DFT results

crystal & symmetry & case & method & remark & result \\
\hline
HfZr3S6Se2 & P3m1 & - & r2SCAN & - & hole mass (harmonic mean over directions) 0.279 m_e \\
NaAgMnH6 & F-43m & - & WC & doubtful & hole mass (harmonic mean over directions) 0.569 m_e \\
Ag2Bi2ZrO4Se2 & I4/mmm, No. 139 & - & LDA+U & - & hole mass (harmonic mean over directions) 0.552 m_e \\
MgPb2Zn3Te6 & P3m1, No. 156 & at the lattice parameters of MgHg2Zn3Te6 & r2SCAN & doubtful & hole mass (harmonic mean over directions) 0.421 m_e \\
C4H3Cl2NS & P21/c & at 1.5 GPa & rVV10 & - & hole mass (harmonic mean over directions) 2.159 m_e \\
HfZrMo4O16 & C2/m & +2% uniaxial strain along [100] & PBEsol & doubtful & hole mass (harmonic mean over directions) 2.468 m_e \\
Zn4SeTe2S & Cm, No. 8 & - & SG4 & - & hole mass (harmonic mean over directions) 0.259 m_e \\
Li3GaN2 & Ia-3 & -3% biaxial strain in the (110) plane, other dimensions held & PBEsol & - & hole mass (harmonic mean over directions) 0.715 m_e; energy relative to the unstrained cell 14.87 meV/atom; mean in-plane stress, positive in tension -9.381 GPa \\